{"formula": "MgYRh", "sg": "No. 62", "case": "Zn dopant on a Mg site, 1 in 8", "xc": "MACE-MPA-0 (machine-learned potential)", "substitution energy [eV]": -0.1}
{"formula": "CsRb3Ir2Cl2Br10", "sg": "No. 25", "xc": "LDA", "near-Fermi-level density of states (DOS, window half-width ≈ 0.4 eV) [states/eV per atom]": 0.844}